Computed values

HSE gives Al_Zn near the a-Al2O3/a-InGaZn4O7 interface (d = 0.0 Å from interface 2 into a-Al2O3, local coordination 3 × O) (remark: one site in one model; shallow levels aren't counted) a charge state stable throughout the band gap of amorphous InGaZn4O7 of 1 e.